First-principles data

crystal  symmetry  case  theory  remark  result
Zn2MgO3  Cmc21, orthorhombic  biaxially strained by -1% in the (010) plane  GGA-PBE  -  E(ε) − E(0) 1.502 meV/atom; half-trace of the in-plane stress tensor (compression negative) -1.786 GPa
nickel digermanide  Cmce, orthorhombic  biaxially strained by +1% in the (001) plane  GGA-PBEsol  doubtful  E(ε) − E(0) 2.036 meV/atom
NbTeF2  P4/mmm, tetragonal  (001) in-plane biaxial strain of +3.6%, no out-of-plane cell relaxation  MACE-MPA-0 (machine-learned potential)  -  E(ε) − E(0) 38.61 meV/atom; half-trace of the in-plane stress tensor (compression negative) 6.982 GPa
hcp iridium  -  biaxially strained by +1.5% in the (11-20) plane  MACE-MPA-0 (machine-learned potential)  -  E(ε) − E(0) 12.71 meV/atom; half-trace of the in-plane stress tensor (compression negative) 9.215 GPa